Q: What does GGA-PBE give for YSc2N3 (space group Immm, no. 71) (at 8 GPa)?
A: The minimum optical phonon frequency ω_min at the Γ point (imaginary modes negative) is 180.1 cm⁻¹.

Task: estimate the GGA-PBEsol result for ThBi2 (space group P4/nmm) (at 2 GPa).
Answer: minimum optical phonon frequency ω_min at the Γ point (imaginary modes negative) 41.65 cm⁻¹

Q: What does GGA-PBEsol give for Sc2AlGaN4 (space group Pmmm)?
A: The minimum optical phonon frequency ω_min at the Γ point (imaginary modes negative) is 59.63 cm⁻¹.

Task: estimate the r²SCAN+rVV10 result for Ge2Au2Te5 (space group P-3m1).
Answer: minimum optical phonon frequency ω_min at the Γ point (imaginary modes negative) -31.03 cm⁻¹

Q: What does PET-MAD-S 1.6 (machine-learned potential) give for In2GaAlSb4 (space group P3m1, no. 156)?
A: The minimum optical phonon frequency ω_min at the Γ point (imaginary modes negative) is 31.36 cm⁻¹.

Q: What does r²SCAN give for HgIn (space group R-3m, no. 166) (+2.4% biaxial strain in the (0001) plane) (remark: doubtful: the k-mesh, or the interpolation on it, may be too coarse)?
A: The minimum optical phonon frequency ω_min at the Γ point (imaginary modes negative) is 67.32 cm⁻¹.

Q: What does GGA-PBEsol give for InGa2As3 (space group I-4m2, no. 119) (+1.6% biaxial strain in the (001) plane)?
A: The minimum optical phonon frequency ω_min at the Γ point (imaginary modes negative) is 56.72 cm⁻¹.

Task: estimate the r²SCAN+rVV10 result for WMoS4 (space group P-6m2, no. 187) (on the lattice of WMoSe4).
Answer: minimum optical phonon frequency ω_min at the Γ point (imaginary modes negative) 15.58 cm⁻¹

Q: What does GFN1-xTB (tight binding) give for a two-dimensional crystal of MoSSe (-2% biaxial strain in its plane)?
A: The minimum optical phonon frequency ω_min at the Γ point (imaginary modes negative) is 106.5 cm⁻¹.

Q: What does GGA-PBEsol give for WMoSi4 (space group P2, no. 3)?
A: The minimum optical phonon frequency ω_min at the Γ point (imaginary modes negative) is 127.5 cm⁻¹.

Task: estimate the GGA-PBE result for δ-Ni2Al3.
Answer: minimum optical phonon frequency ω_min at the Γ point (imaginary modes negative) 194.6 cm⁻¹

Task: estimate the GFN1-xTB (tight binding) result for InGa3Al2P6 (space group R3).
Answer: minimum optical phonon frequency ω_min at the Γ point (imaginary modes negative) 66.77 cm⁻¹

Q: What does PET-OMat-S (machine-learned potential) give for Ge4SnS3Te2 (space group I4mm, no. 107)?
A: The minimum optical phonon frequency ω_min at the Γ point (imaginary modes negative) is -131.5 cm⁻¹.

Q: What does DFT-LDA give for Na3PS4 (sodium thiophosphate) (space group P-421c, no. 114) (at 1.5 GPa)?
A: The minimum optical phonon frequency ω_min at the Γ point (imaginary modes negative) is 14.98 cm⁻¹ and the average high-frequency dielectric constant is 4.719.

Task: estimate the PBE+D3 result for a two-dimensional crystal of SnO (tin monoxide).
Answer: minimum optical phonon frequency ω_min at the Γ point (imaginary modes negative) 88.29 cm⁻¹

Q: What does GGA-PBEsol give for Al2AsSb (space group R3m) (+2.4% biaxial strain in the (10-10) plane, other dimensions held)?
A: The minimum optical phonon frequency ω_min at the Γ point (imaginary modes negative) is 60.55 cm⁻¹.